Computed values

GGA-PBEsol gives Al4Ni3Pt (Pm) a mean density of states in a window of roughly ±0.2 eV centred on EF of 0.342 states/eV per atom.